First-principles data

Pb3SnSeTe3 [No. 123]; PW91 (remark: doubtful); calculated gap between filled and empty levels 0.000 eV
Sc2GeSiO7 [Cm], N substituting for O (site 3 of 5), 14.3% N; PBE0; calculated gap between filled and empty levels 3.352 eV; net spin moment of the cell 1 μB; largest spin moment on one atom 0.582 μB